DFT results

We ran r2SCAN+rVV10 on initially bare Cu(100), after adsorbing 1.0 H per nm² (1.01 nm² cell) (remark: from a provisional projection) and found that its mean ICOHP of the intact Cu–Cu back bonds before modification, for surface Cu bonded to 1 H of the added atoms is -0.91 eV and its final-state average ICOHP of the unbroken back bonds to Cu of surface Cu atoms having 1 added H neighbours is -0.84 eV.